Relaxed structures from a DFT study of Al substituting for Si at the coincidence interface of Si-terminated CoSi2(111) with bcc Ta(110)

They can include metastable forms and reference structures, such as a clean host or a free molecule. Learned potentials proposed many of the starting structures, and made any amorphous part.

A periodic cell (AlCo40Si79Ta64), relaxed in r2SCAN with the first 46 atoms held:
184
Lattice="-7.5171 6.51 0 -11.2757 -6.51 0 -0.9638 0.3663 21.6601" pbc="T T T"
Co -14.222 -3.535 0.444
Co -8.584 -0.28 0.444
Si -12.315 -4.67 0.644
Si -6.677 -1.415 0.644
Si -8.768 -4.629 0.677
Si -3.13 -1.374 0.677
Si -12.531 1.862 0.696
Si -6.893 5.117 0.696
Si -10.67 -1.389 0.8
Si -14.338 -1.29 0.833
Si -5.032 1.866 0.8
Si -8.7 1.965 0.833
Ta -9.664 -2.753 18.799
Ta -4.026 0.502 18.799
Ta -12.078 1.443 18.819
Ta -6.44 4.698 18.819
Ta -12.563 -4.245 18.931
Ta -6.924 -0.99 18.931
Ta -17.401 0.978 18.903
Ta -14.606 2.638 18.903
Ta -11.763 4.233 18.903
Ta -8.968 5.893 18.903
Ta -15.198 -3.142 18.991
Ta -12.2 -1.425 18.959
Ta -14.822 -0.315 18.952
Ta -9.559 0.113 18.991
Ta -6.562 1.83 18.959
Ta -9.183 2.94 18.952
Si -11.538 -5.493 20.914
Si -13.61 -2.161 20.919
Si -5.9 -2.238 20.914
Si -7.972 1.094 20.919
Si -15.421 1.192 20.938
Si -9.783 4.447 20.938
Si -9.727 -1.806 21.067
Si -11.273 0.977 21.098
Si -4.089 1.449 21.067
Si -5.635 4.232 21.098
Co -11.519 -3.186 21.329
Co -5.881 0.069 21.329
Co -7.893 -3.146 21.434
Co -13.409 0.112 21.387
Co -2.255 0.109 21.434
Co -7.771 3.367 21.387
Co -17.198 -0.037 21.517
Co -11.56 3.218 21.517
Si -10.674 -3.489 2.185
Si -6.954 -3.497 2.168
Si -16.328 -0.26 2.225
Si -12.577 -0.223 2.233
Si -5.041 -0.229 2.186
Si -1.318 -0.238 2.175
Si -10.705 3.011 2.221
Si -6.943 3.033 2.234
Si -14.58 -3.42 2.571
Si -8.957 -0.17 2.567
Co -8.834 -4.58 2.946
Co -12.618 -4.516 2.872
Co -6.986 -1.265 2.852
Co -3.205 -1.312 2.955
Co -12.612 1.945 2.962
Co -6.974 5.194 2.962
Co -14.461 -1.254 3.122
Co -10.787 -1.349 3.069
Co -5.136 1.917 3.058
Co -8.845 2.011 3.101
Si -10.735 -5.656 3.712
Si -5.105 -2.391 3.723
Si -8.827 -2.417 3.757
Si -3.2 0.843 3.778
Si -14.473 0.899 3.829
Si -6.985 0.872 3.82
Si -8.85 4.162 3.829
Si -12.617 -2.387 3.905
Si -10.773 0.898 3.855
Si -5.128 4.153 3.858
Si -12.616 -4.571 5.224
Si -6.973 -1.287 5.207
Si -8.815 -4.589 5.255
Si -3.219 -1.304 5.283
Si -12.634 1.941 5.294
Si -6.994 5.176 5.293
Si -14.484 -1.289 5.408
Si -10.757 -1.277 5.354
Si -8.894 1.996 5.385
Si -5.125 1.984 5.351
Co -10.759 -5.687 5.998
Co -8.799 -2.354 6.04
Co -5.137 -2.412 6.019
Co -7.018 0.868 6.081
Co -3.186 0.916 6.073
Co -14.488 0.885 6.159
Co -10.771 0.882 6.159
Co -8.873 4.159 6.155
Co -5.109 4.151 6.165
Co -12.607 -2.442 6.252
Si -10.631 -3.516 6.538
Si -5.083 -0.214 6.636
Si -14.556 -3.461 6.947
Si -7.008 -3.462 6.899
Si -16.405 -0.173 6.896
Si -12.632 -0.204 6.949
Si -8.903 -0.205 6.889
Si -1.371 -0.201 6.891
Si -10.776 3.074 6.885
Si -6.999 3.058 6.922
Si -10.855 -5.666 8.282
Si -5.218 -2.431 8.308
Si -8.896 -2.307 8.314
Si -3.247 0.931 8.347
Si -14.543 0.949 8.419
Si -10.783 0.906 8.431
Al -7.184 0.923 8.406
Si -8.893 4.195 8.423
Si -5.152 4.194 8.433
Si -12.894 -2.285 8.473
Co -10.993 -3.425 8.662
Co -5.223 -0.244 8.813
Co -10.818 3.168 9.243
Co -12.63 -0.194 9.347
Co -16.471 -0.024 9.269
Co -7.124 -3.465 9.406
Co -1.434 -0.184 9.399
Co -6.964 3.102 9.354
Co -14.646 -3.393 9.46
Co -9.028 -0.197 9.462
Si -9.274 -4.297 9.686
Si -10.809 -1.548 9.717
Si -3.491 -1.119 9.69
Si -5.151 1.724 9.716
Si -12.613 1.978 9.838
Si -8.957 2.126 9.841
Si -6.965 5.25 9.845
Si -12.557 -4.426 9.861
Si -6.913 -1.192 9.866
Si -14.625 -1.09 9.867
Ta -10.974 -3.454 11.8
Ta -13.602 -2.347 11.845
Ta -8.331 -1.927 11.821
Ta -5.304 -0.203 11.784
Ta -18.859 0.23 11.834
Ta -7.958 0.887 11.832
Ta -2.688 1.343 11.825
Ta -13.224 3.485 11.829
Ta -16.282 -1.068 11.875
Ta -13.442 0.542 11.872
Ta -10.63 2.195 11.862
Ta -7.788 3.77 11.866
Ta -10.865 -0.579 11.977
Ta -15.972 1.723 11.956
Ta -5.216 2.665 11.989
Ta -10.301 4.986 12
Ta -12.488 -4.312 14.195
Ta -9.674 -2.686 14.217
Ta -12.269 -1.47 14.233
Ta -6.849 -1.061 14.194
Ta -14.848 -0.253 14.246
Ta -9.416 0.159 14.248
Ta -4.027 0.569 14.22
Ta -17.431 0.965 14.217
Ta -12.023 1.373 14.236
Ta -6.629 1.774 14.237
Ta -14.597 2.616 14.226
Ta -9.207 2.994 14.246
Ta -11.798 4.219 14.227
Ta -6.384 4.621 14.241
Ta -8.949 5.871 14.245
Ta -15.054 -3.092 14.259
Ta -11.108 -3.502 16.529
Ta -8.258 -1.869 16.541
Ta -5.471 -0.25 16.528
Ta -18.83 0.169 16.535
Ta -13.448 0.553 16.548
Ta -2.619 1.39 16.546
Ta -16.017 1.797 16.539
Ta -13.196 3.422 16.534
Ta -7.809 3.805 16.55
Ta -10.38 5.05 16.542
Ta -13.675 -2.28 16.589
Ta -16.247 -1.053 16.562
Ta -10.856 -0.655 16.564
Ta -8.039 0.969 16.584
Ta -10.61 2.201 16.561
Ta -5.218 2.598 16.567

A periodic cell (AlCo40Si79Ta64), relaxed in r2SCAN with the first 46 atoms held:
184
Lattice="-7.5171 6.51 0 -11.2757 -6.51 0 -0.9638 0.3663 21.6601" pbc="T T T"
Co -14.222 -3.535 0.444
Co -8.584 -0.28 0.444
Si -12.315 -4.67 0.644
Si -6.677 -1.415 0.644
Si -8.768 -4.629 0.677
Si -3.13 -1.374 0.677
Si -12.531 1.862 0.696
Si -6.893 5.117 0.696
Si -10.67 -1.389 0.8
Si -14.338 -1.29 0.833
Si -5.032 1.866 0.8
Si -8.7 1.965 0.833
Ta -9.664 -2.753 18.799
Ta -4.026 0.502 18.799
Ta -12.078 1.443 18.819
Ta -6.44 4.698 18.819
Ta -12.563 -4.245 18.931
Ta -6.924 -0.99 18.931
Ta -17.401 0.978 18.903
Ta -14.606 2.638 18.903
Ta -11.763 4.233 18.903
Ta -8.968 5.893 18.903
Ta -15.198 -3.142 18.991
Ta -12.2 -1.425 18.959
Ta -14.822 -0.315 18.952
Ta -9.559 0.113 18.991
Ta -6.562 1.83 18.959
Ta -9.183 2.94 18.952
Si -11.538 -5.493 20.914
Si -13.61 -2.161 20.919
Si -5.9 -2.238 20.914
Si -7.972 1.094 20.919
Si -15.421 1.192 20.938
Si -9.783 4.447 20.938
Si -9.727 -1.806 21.067
Si -11.273 0.977 21.098
Si -4.089 1.449 21.067
Si -5.635 4.232 21.098
Co -11.519 -3.186 21.329
Co -5.881 0.069 21.329
Co -7.893 -3.146 21.434
Co -13.409 0.112 21.387
Co -2.255 0.109 21.434
Co -7.771 3.367 21.387
Co -17.198 -0.037 21.517
Co -11.56 3.218 21.517
Si -10.666 -3.493 2.179
Si -6.947 -3.496 2.168
Si -16.323 -0.263 2.224
Si -12.574 -0.233 2.231
Si -5.031 -0.235 2.183
Si -1.307 -0.241 2.169
Si -10.685 2.992 2.224
Si -6.937 3.025 2.232
Si -14.588 -3.437 2.57
Si -8.951 -0.183 2.57
Co -8.824 -4.58 2.945
Co -12.611 -4.515 2.863
Co -6.977 -1.26 2.863
Co -3.187 -1.325 2.944
Co -12.605 1.932 2.957
Co -6.966 5.189 2.958
Co -10.784 -1.358 3.066
Co -14.461 -1.268 3.122
Co -5.146 1.902 3.069
Co -8.823 1.987 3.12
Si -10.726 -5.66 3.703
Si -5.091 -2.405 3.696
Si -8.824 -2.422 3.76
Si -3.184 0.834 3.753
Si -14.468 0.888 3.823
Si -8.828 4.144 3.821
Si -12.614 -2.391 3.905
Si -10.764 0.885 3.854
Si -6.976 0.865 3.906
Si -5.127 4.143 3.86
Si -12.593 -4.569 5.209
Si -6.963 -1.314 5.208
Si -8.806 -4.594 5.253
Si -10.751 -1.292 5.349
Si -3.167 -1.341 5.252
Si -12.622 1.908 5.288
Si -6.985 5.172 5.291
Si -14.484 -1.302 5.409
Si -8.844 1.952 5.409
Si -5.114 1.975 5.353
Co -10.746 -5.691 5.987
Co -8.79 -2.352 6.045
Co -5.117 -2.443 5.974
Co -3.149 0.908 6.03
Co -14.485 0.87 6.156
Co -10.748 0.86 6.158
Co -8.846 4.128 6.154
Co -5.111 4.13 6.171
Co -12.6 -2.446 6.256
Co -6.959 0.811 6.256
Si -10.623 -3.525 6.542
Si -4.976 -0.272 6.523
Si -14.547 -3.472 6.934
Si -7 -3.475 6.88
Si -16.406 -0.186 6.893
Si -12.629 -0.212 6.947
Si -8.906 -0.216 6.931
Si -1.358 -0.217 6.883
Si -10.767 3.058 6.869
Si -6.994 3.05 6.954
Si -10.865 -5.657 8.273
Si -5.243 -2.425 8.269
Si -8.905 -2.312 8.316
Si -3.265 0.949 8.307
Si -14.561 0.946 8.419
Si -10.81 0.901 8.43
Si -8.943 4.211 8.431
Si -5.175 4.185 8.44
Si -12.91 -2.288 8.475
Si -7.278 0.979 8.473
Co -5.405 -0.154 8.618
Co -11.002 -3.412 8.664
Co -10.857 3.131 9.196
Co -16.493 -0.032 9.263
Co -7.143 -3.453 9.395
Co -12.652 -0.2 9.35
Co -1.44 -0.162 9.365
Co -6.998 3.064 9.36
Co -14.672 -3.399 9.45
Co -9.015 -0.161 9.454
Si -9.284 -4.303 9.679
Si -10.812 -1.529 9.712
Al -3.638 -1.079 9.691
Si -5.163 1.684 9.724
Si -12.643 1.981 9.834
Si -6.99 5.24 9.837
Si -12.573 -4.42 9.86
Si -6.904 -1.177 9.867
Si -14.648 -1.098 9.863
Si -8.999 2.15 9.853
Ta -10.985 -3.444 11.788
Ta -13.621 -2.348 11.837
Ta -8.345 -1.9 11.814
Ta -5.371 -0.175 11.84
Ta -18.882 0.24 11.819
Ta -2.732 1.328 11.803
Ta -13.228 3.508 11.822
Ta -16.299 -1.051 11.874
Ta -13.464 0.542 11.867
Ta -7.996 0.923 11.852
Ta -10.665 2.216 11.861
Ta -7.824 3.801 11.871
Ta -10.887 -0.566 11.972
Ta -15.983 1.742 11.951
Ta -5.257 2.687 11.973
Ta -10.342 4.989 12.064
Ta -12.504 -4.301 14.185
Ta -15.072 -3.081 14.249
Ta -9.688 -2.677 14.208
Ta -12.285 -1.466 14.228
Ta -6.874 -1.046 14.2
Ta -14.862 -0.247 14.243
Ta -4.048 0.584 14.224
Ta -17.445 0.978 14.208
Ta -12.042 1.377 14.236
Ta -6.647 1.792 14.244
Ta -14.612 2.623 14.223
Ta -11.823 4.228 14.242
Ta -6.398 4.636 14.241
Ta -8.964 5.888 14.246
Ta -9.438 0.17 14.252
Ta -9.225 3.01 14.251
Ta -11.116 -3.498 16.525
Ta -8.268 -1.864 16.542
Ta -5.483 -0.242 16.534
Ta -18.838 0.177 16.533
Ta -13.457 0.557 16.547
Ta -2.626 1.397 16.545
Ta -16.026 1.801 16.536
Ta -13.207 3.426 16.535
Ta -10.386 5.057 16.549
Ta -13.682 -2.278 16.585
Ta -16.254 -1.047 16.561
Ta -10.866 -0.652 16.564
Ta -8.052 0.979 16.585
Ta -10.621 2.206 16.564
Ta -5.224 2.605 16.566
Ta -7.815 3.812 16.552

A slab (AlCo40Si79Ta64), relaxed in r2SCAN with the first 46 atoms held:
184
Lattice="-7.5171 6.51 0 -11.2757 -6.51 0 0 0 32.52" pbc="T T F"
Ta -9.664 -2.753 13.342
Ta -4.026 0.502 13.342
Ta -9.884 -5.532 13.446
Ta -7.089 -3.872 13.446
Ta -4.246 -2.277 13.446
Ta -1.451 -0.617 13.446
Ta -12.078 1.443 13.362
Ta -6.44 4.698 13.362
Ta -12.563 -4.245 13.474
Ta -12.2 -1.425 13.501
Ta -6.924 -0.99 13.474
Ta -14.822 -0.315 13.495
Ta -9.559 0.113 13.534
Ta -6.562 1.83 13.501
Ta -9.183 2.94 13.495
Ta -3.922 3.368 13.534
Si -11.538 -5.493 15.456
Si -13.61 -2.161 15.462
Si -5.9 -2.238 15.456
Si -7.972 1.094 15.462
Si -15.421 1.192 15.481
Si -9.783 4.447 15.481
Si -9.727 -1.806 15.61
Si -11.273 0.977 15.641
Si -4.089 1.449 15.61
Si -5.635 4.232 15.641
Co -11.519 -3.186 15.871
Co -13.409 0.112 15.93
Co -5.881 0.069 15.871
Co -7.771 3.367 15.93
Co -7.893 -3.146 15.977
Co -2.255 0.109 15.977
Co -17.198 -0.037 16.06
Co -11.56 3.218 16.06
Co -9.548 0.086 16.647
Co -3.91 3.341 16.647
Si -13.279 -4.304 16.847
Si -7.641 -1.049 16.847
Si -9.732 -4.263 16.88
Si -4.094 -1.008 16.88
Si -13.495 2.228 16.899
Si -7.856 5.483 16.899
Si -11.634 -1.023 17.003
Si -15.302 -0.924 17.036
Si -5.996 2.232 17.003
Si -9.663 2.331 17.036
Ta -11.328 -6.341 6.499
Ta -8.504 -4.714 6.499
Ta -11.089 -3.485 6.502
Ta -5.691 -3.085 6.499
Ta -13.675 -2.271 6.509
Ta -8.273 -1.862 6.499
Ta -2.866 -1.458 6.499
Ta -16.258 -1.054 6.503
Ta -10.857 -0.642 6.509
Ta -5.451 -0.23 6.501
Ta -13.435 0.574 6.501
Ta -8.036 0.985 6.509
Ta -2.635 1.393 6.499
Ta -10.621 2.202 6.503
Ta -5.218 2.613 6.508
Ta -7.797 3.829 6.502
Ta -9.916 -5.528 8.751
Ta -12.503 -4.305 8.757
Ta -7.096 -3.9 8.752
Ta -15.084 -3.085 8.772
Ta -9.684 -2.675 8.754
Ta -4.278 -2.272 8.75
Ta -12.267 -1.459 8.77
Ta -6.865 -1.05 8.757
Ta -1.458 -0.645 8.752
Ta -14.851 -0.242 8.762
Ta -9.447 0.17 8.771
Ta -4.046 0.58 8.754
Ta -12.029 1.385 8.758
Ta -6.629 1.796 8.77
Ta -9.213 3.013 8.762
Ta -6.391 4.64 8.758
Ta -11.318 -6.34 11.081
Ta -8.505 -4.711 11.079
Ta -11.114 -3.497 11.08
Ta -5.68 -3.085 11.081
Ta -13.685 -2.275 11.135
Ta -8.262 -1.865 11.089
Ta -2.867 -1.456 11.079
Ta -16.25 -1.046 11.1
Ta -10.862 -0.647 11.105
Ta -5.476 -0.242 11.08
Ta -13.451 0.559 11.087
Ta -8.047 0.98 11.135
Ta -2.624 1.391 11.089
Ta -10.612 2.208 11.1
Ta -5.224 2.608 11.105
Ta -7.814 3.814 11.087
Si -11.631 -3.127 18.396
Si -7.908 -3.13 18.378
Si -17.286 0.11 18.427
Si -13.524 0.144 18.441
Si -5.994 0.128 18.397
Si -2.265 0.122 18.38
Si -11.65 3.37 18.428
Si -7.886 3.395 18.441
Si -9.878 0.185 18.778
Si -4.232 3.439 18.776
Co -13.558 -4.179 19.089
Co -9.791 -4.22 19.141
Co -4.152 -0.958 19.148
Co -7.927 -0.922 19.084
Co -13.563 2.32 19.162
Co -7.92 5.567 19.167
Co -11.72 -0.983 19.258
Co -15.41 -0.889 19.299
Co -6.076 2.272 19.257
Co -9.776 2.369 19.297
Si -11.682 -5.285 19.947
Si -6.049 -2.02 19.949
Si -9.784 -2.07 19.978
Si -7.918 1.214 20.04
Si -4.14 1.19 19.983
Si -15.431 1.27 19.994
Si -11.716 1.255 20.025
Si -9.794 4.526 20.001
Si -6.071 4.506 20.029
Si -13.551 -2.042 20.053
Si -13.545 -4.198 21.479
Si -9.798 -4.221 21.479
Si -7.923 -0.936 21.486
Si -4.156 -0.935 21.494
Si -13.584 2.335 21.505
Si -7.923 5.57 21.514
Si -15.436 -0.936 21.591
Si -11.686 -0.949 21.573
Si -9.806 2.32 21.597
Si -6.02 2.322 21.562
Co -11.683 -5.278 22.242
Co -6.046 -2.006 22.242
Co -13.566 -2.05 22.325
Co -9.785 -2.087 22.254
Co -15.443 1.241 22.291
Co -7.873 1.246 22.302
Co -4.135 1.233 22.27
Co -11.74 1.256 22.294
Co -9.802 4.505 22.295
Co -6.045 4.488 22.308
Si -11.67 -3.118 23.072
Si -7.91 -3.102 23.069
Si -13.571 0.135 23.085
Al -9.804 0.134 23.115
Si -6.02 0.149 23.07
Si -17.33 0.156 23.071
Si -2.275 0.155 23.073
Si -11.693 3.417 23.066
Si -7.926 3.405 23.085
Si -4.169 3.39 23.102
Si -11.678 -5.277 24.567
Si -13.567 -2.035 24.62
Si -9.795 -2.03 24.59
Si -6.037 -2.018 24.565
Si -15.437 1.232 24.597
Si -11.684 1.229 24.616
Si -7.925 1.226 24.619
Si -4.154 1.231 24.583
Si -9.799 4.494 24.601
Si -6.046 4.489 24.61
Co -11.678 -3.117 25.359
Co -7.905 -3.106 25.355
Co -13.569 0.139 25.37
Co -6.032 0.141 25.357
Co -17.32 0.157 25.358
Co -2.274 0.154 25.358
Co -11.679 3.412 25.354
Co -7.929 3.406 25.37
Co -4.176 3.393 25.391
Co -9.807 0.137 25.493
Si -13.56 -4.195 26.037
Si -9.795 -4.187 26.01
Si -11.694 -0.953 26.034
Si -15.45 -0.942 26.028
Si -7.908 -0.944 26.04
Si -4.156 -0.93 26.015
Si -13.554 2.317 26.009
Si -9.807 2.322 26.036
Si -6.052 2.306 26.021
Si -7.919 5.579 26.02

A slab (AlCo40Si79Ta64), relaxed in r2SCAN with the first 46 atoms held:
184
Lattice="-7.5171 6.51 0 -11.2757 -6.51 0 0 0 32.52" pbc="T T F"
Ta -9.664 -2.753 13.342
Ta -4.026 0.502 13.342
Ta -9.884 -5.532 13.446
Ta -7.089 -3.872 13.446
Ta -4.246 -2.277 13.446
Ta -1.451 -0.617 13.446
Ta -12.078 1.443 13.362
Ta -6.44 4.698 13.362
Ta -12.563 -4.245 13.474
Ta -12.2 -1.425 13.501
Ta -6.924 -0.99 13.474
Ta -14.822 -0.315 13.495
Ta -9.559 0.113 13.534
Ta -6.562 1.83 13.501
Ta -9.183 2.94 13.495
Ta -3.922 3.368 13.534
Si -11.538 -5.493 15.456
Si -13.61 -2.161 15.462
Si -5.9 -2.238 15.456
Si -7.972 1.094 15.462
Si -15.421 1.192 15.481
Si -9.783 4.447 15.481
Si -9.727 -1.806 15.61
Si -11.273 0.977 15.641
Si -4.089 1.449 15.61
Si -5.635 4.232 15.641
Co -11.519 -3.186 15.871
Co -13.409 0.112 15.93
Co -5.881 0.069 15.871
Co -7.771 3.367 15.93
Co -7.893 -3.146 15.977
Co -2.255 0.109 15.977
Co -17.198 -0.037 16.06
Co -11.56 3.218 16.06
Co -9.548 0.086 16.647
Co -3.91 3.341 16.647
Si -13.279 -4.304 16.847
Si -7.641 -1.049 16.847
Si -9.732 -4.263 16.88
Si -4.094 -1.008 16.88
Si -13.495 2.228 16.899
Si -7.856 5.483 16.899
Si -11.634 -1.023 17.003
Si -15.302 -0.924 17.036
Si -5.996 2.232 17.003
Si -9.663 2.331 17.036
Ta -11.328 -6.341 6.499
Ta -8.504 -4.714 6.499
Ta -11.089 -3.486 6.501
Ta -5.691 -3.086 6.499
Ta -13.675 -2.271 6.509
Ta -8.273 -1.862 6.499
Ta -2.866 -1.459 6.499
Ta -16.258 -1.054 6.503
Ta -10.857 -0.642 6.509
Ta -5.451 -0.23 6.501
Ta -13.435 0.574 6.501
Ta -8.036 0.985 6.509
Ta -2.635 1.392 6.499
Ta -10.621 2.202 6.502
Ta -5.218 2.613 6.508
Ta -7.797 3.829 6.502
Ta -9.916 -5.528 8.751
Ta -12.503 -4.305 8.757
Ta -7.096 -3.9 8.752
Ta -15.084 -3.085 8.772
Ta -9.684 -2.675 8.754
Ta -4.278 -2.272 8.75
Ta -12.267 -1.459 8.77
Ta -6.865 -1.05 8.757
Ta -1.458 -0.646 8.752
Ta -14.851 -0.242 8.762
Ta -9.447 0.17 8.771
Ta -4.046 0.58 8.754
Ta -12.029 1.385 8.758
Ta -6.629 1.796 8.77
Ta -9.213 3.013 8.762
Ta -6.391 4.64 8.758
Ta -11.318 -6.341 11.081
Ta -8.505 -4.711 11.079
Ta -11.114 -3.497 11.08
Ta -5.68 -3.086 11.081
Ta -13.685 -2.275 11.135
Ta -8.262 -1.865 11.089
Ta -2.867 -1.456 11.079
Ta -16.25 -1.047 11.1
Ta -10.862 -0.647 11.105
Ta -5.476 -0.242 11.08
Ta -13.451 0.559 11.087
Ta -8.047 0.98 11.135
Ta -2.624 1.39 11.089
Ta -10.612 2.208 11.1
Ta -5.224 2.608 11.105
Ta -7.814 3.814 11.087
Si -11.634 -3.129 18.396
Si -7.905 -3.129 18.38
Si -17.283 0.116 18.427
Si -13.526 0.144 18.441
Si -5.997 0.129 18.397
Si -2.267 0.121 18.38
Si -11.651 3.37 18.429
Si -7.888 3.398 18.441
Si -9.885 0.188 18.773
Si -4.239 3.437 18.776
Co -13.563 -4.182 19.087
Co -9.789 -4.213 19.146
Co -4.155 -0.958 19.146
Co -7.935 -0.915 19.078
Co -13.559 2.318 19.165
Co -7.915 5.572 19.162
Co -11.724 -0.988 19.256
Co -15.413 -0.887 19.3
Co -6.083 2.27 19.262
Co -9.778 2.371 19.297
Si -11.681 -5.281 19.947
Si -6.054 -2.02 19.946
Si -9.787 -2.065 19.98
Si -13.559 -2.047 20.049
Si -7.924 1.22 20.05
Si -4.147 1.187 19.987
Si -15.428 1.274 20
Si -11.717 1.251 20.027
Si -9.792 4.532 19.994
Si -6.072 4.505 20.029
Si -13.554 -4.203 21.479
Si -9.793 -4.196 21.49
Si -7.94 -0.931 21.468
Si -4.16 -0.943 21.5
Si -13.562 2.322 21.522
Si -7.903 5.589 21.504
Si -11.695 -0.978 21.559
Si -15.44 -0.937 21.593
Si -9.811 2.323 21.596
Si -6.054 2.305 21.57
Co -11.679 -5.263 22.241
Co -6.097 -1.985 22.231
Co -13.572 -2.057 22.322
Co -9.79 -2.034 22.266
Co -15.445 1.241 22.296
Co -11.693 1.166 22.296
Co -7.931 1.211 22.323
Co -4.149 1.232 22.272
Co -9.752 4.529 22.28
Co -6.048 4.481 22.309
Si -11.671 -3.112 23.075
Si -7.92 -3.103 23.071
Si -13.574 0.132 23.085
Si -9.809 0.128 23.097
Si -6.031 0.148 23.074
Si -17.332 0.154 23.069
Si -2.277 0.162 23.069
Al -11.695 3.409 23.1
Si -7.927 3.393 23.088
Si -4.175 3.387 23.103
Si -11.68 -5.272 24.566
Si -13.57 -2.033 24.617
Si -9.8 -2.027 24.581
Si -6.047 -2.019 24.579
Si -15.444 1.233 24.602
Si -11.688 1.231 24.616
Si -7.929 1.224 24.618
Si -4.162 1.233 24.585
Si -9.805 4.491 24.607
Si -6.049 4.483 24.611
Co -11.678 -3.11 25.362
Co -7.922 -3.107 25.356
Co -13.575 0.142 25.37
Co -9.809 0.136 25.387
Co -6.037 0.147 25.361
Co -17.328 0.151 25.357
Co -2.279 0.16 25.354
Co -7.931 3.398 25.373
Co -4.175 3.395 25.392
Co -11.688 3.41 25.475
Si -13.56 -4.191 26.037
Si -9.804 -4.19 26.017
Si -15.454 -0.941 26.029
Si -11.692 -0.947 26.02
Si -7.921 -0.941 26.029
Si -4.159 -0.92 26.031
Si -13.573 2.314 26.033
Si -9.805 2.308 26.041
Si -6.052 2.311 26.03
Si -7.927 5.575 26.013
